amorphous Ga2O3, reaction Ga-O + H2O → Ga-OH + H-O of one molecule with one Ga-O bond, at one 1.84 Å bond picked as typical, with the attacked Ga bonded to 4 O, and the leaving O to 3 Ga at angles of 114° and 114° to the bond; transition-state theory on r²SCAN+rVV10 (remark: not checked against measurements; a learned potential made the glass; other bonds change too; the attacked bond doesn't fully break; no tunnelling or back reaction); log10 of the pre-exponential factor in s⁻¹ at 25 °C, including the zero-point contribution: 14.8; log10 of the pre-exponential factor in s⁻¹ at 400 °C, including the zero-point contribution: 13.9; log10 of the pre-exponential factor in s⁻¹ at 900 °C, including the zero-point contribution: 13.6
NH₂/OH/NH-terminated a-Si₂N₂O (1.7, 3.4 and 3.4 groups/nm², respectively), etch step (*NH)2(*O)SiF + H2O(g) → (*NH)(*O)SiF(OH) + *NH2 (H2O breaking the Si-N back bond), site: Si, initial bonds (Å): F 1.59, O 1.64, N 1.69, N 1.71, bond broken: 1.71 Å, cell area: 1.18 nm²; HSE06-D3(BJ)//r²SCAN+rVV10 (remark: one patch of a glass that a learned potential made; one site of one small amorphous model; the surface is metastable, as it has a lower form); calculated initial thin-slab band gap including surface states: 5.19 eV; position of the slab's highest filled level prior to reaction, with the vacuum level set to zero: -6.20 eV; slab LUMO energy vs. vacuum before the reaction step: -1.01 eV; calculated thin-slab band gap including surface states at the transition state: 5.21 eV
bond-breaking step that turns adsorbed COOH into adsorbed CO₂ plus hydrogen adatom on Ni/Si-terminated NiSi(111); rev-vdW-DF2 (remark: not checked against measurements); energy change of the surface reaction, each species adsorbed on its own: -0.55 eV
amorphous SiO2 with 4.1 OH per nm², reaction [C2H2O2]H* + RuO4 → [C2H2O2]ORuO2(OH)* at a full inhibitor layer of acetic acid (bound by AcOH + OH* → C2H3O2* + H2O; 3.4 per nm²), 1.45 nm² cell, gas at 10 Pa; transition-state theory on r²SCAN+rVV10 (remark: not checked against measurements; one patch of a glass that a learned potential made; the slab has a lower form; with estimated vibrations); log10 of the net turnover frequency in s⁻¹ at 150 °C, neglecting competing reactions: -9.0; log10 of the net turnover frequency in s⁻¹ at 250 °C, neglecting competing reactions: -7.3; log10 of the net turnover frequency in s⁻¹ at 350 °C, neglecting competing reactions: -6.2
clean (100) surface of silicon with p(2×2) ordering of buckled dimers, C atom (bonded to O and Co; one of 2 alike) of intact adsorbed CoCp(CO)2, surface coverage 0.85 nm⁻²; r²SCAN ΔSCF on r²SCAN+rVV10 geometries (remark: not checked against measurements; partly dissociated, with a bond stretched by over 18%; less sure, as electrons probably drifted into a level that the hole pulls down); core-level C 1s binding-energy shift (relative to C bonded to O and Co in gaseous CoCp(CO)2): -0.57 eV; final-state (screening) part of the C 1s shift (relative to C bonded to O and Co in gaseous CoCp(CO)2): -1.83 eV
monoclinic ordered Hf₀.₅Zr₀.₅O₂ (Pc), vacant zirconium site, polar orthorhombic phase, Hf and Zr in alternate (001) planes, charge -3, spin 1/2, about C1 symmetry, nucleus: Zr with 7 O at 2.03 to 2.28 Å, 3.2 Å from the atom with the most spin; r²SCAN on HSE06 geometries (remark: this charge is never the stable one; the isotropic part lacks core polarization; in a test radical the isotropic part was over 25% off the all-electron value); ⁹¹Zr anisotropic hyperfine coupling constant b (A∥ = a + 2b): -0.15 MHz
polar orthorhombic (Pca21) HfO2 with Ti on 6.25% of the cation sites, (001) film at -2% biaxial strain, one quasi-random Hf30Ti2O64 cell; GGA-PBEsol (remark: not checked against measurements); mean static dielectric constant at fixed strain: 22.3; out-of-plane static relative permittivity of the film, strain-clamped: 22.7; orientationally averaged ε_∞: 5.31; static dielectric constant along the long a axis at fixed strain: 20.0; ε_22^S (static): 24.2; κ along the polar axis c (static, fixed strain): 22.7
antipolar orthorhombic Pbca ZrO₂, epitaxial constraint: polar phase (001), biaxial strain -2%, orientation chosen by lowest energy for this phase; HSE06 on r²SCAN+rVV10 geometries (remark: not checked against measurements); offset of the highest occupied level from that of the polar Pca2_1 film, aligned at the anions: -0.13 eV; conduction-band-minimum shift from the polar Pca21 film's value, anion-aligned: -0.19 eV
Al(acac)(CH3)2 adsorbed on Al-terminated RuAl(100), acac: acetylacetonate; detailed balance with unit sticking on r²SCAN+rVV10//rev-vdW-DF2 (remark: the same calculation in rev-vdW-DF2 missed its lab check on binding energies); log₁₀ of the desorption rate coefficient in s⁻¹ at 200 °C: -7.6; log₁₀ of the desorption rate coefficient in s⁻¹ at 300 °C: -2.7; log₁₀ of the desorption rate coefficient in s⁻¹ at 400 °C: 0.7
amorphous TiO2 with 4.1 OH per nm², reaction C4H12NOSi* + H* → C4H13NOSi at a full inhibitor layer of bis(dimethylamino)dimethylsilane (bound by SiMe2(NMe2)2 + H* → SiC4H12N* + C2H7N; 2.0 per nm²), 1.46 nm² cell; rev-vdW-DF2//r²SCAN+rVV10 (remark: r2SCAN+rVV10 missed its lab check on layers' densities and losses; a higher saddle may lie on the way; one patch of a glass that a learned potential made); activation barrier: 0.84 eV
gaseous Si(CH2Ph)Cl3, name: (benzyl)trichlorosilane; ωB97M-V without VV10//ωB97X-D3(BJ) (remark: not checked against measurements); mean static electronic polarizability volume α′: 21.5 Å^3
amorphous In-Ga-Zn oxide (In:Ga:Zn = 1:3:6), O atom (bonded to 1 In, 1 Ga and 1 Zn; to 1 In, 1 Ga and 2 Zn without the defect; 2.65 Å from the defect) at interstitial H (charge -1; as H on metal; nearest metals Zn at 1.7 Å, Zn at 1.7 Å, Zn at 2.9 Å, Ga at 3.0 Å and Zn at 3.3 Å); LAK on r²SCAN geometries (remark: such values missed their lab check; a learned potential made the glass; usually not the lowest form at this charge; includes a lasting rearrangement of the glass); NQCC C_Q for ¹⁷O: 4.27 MHz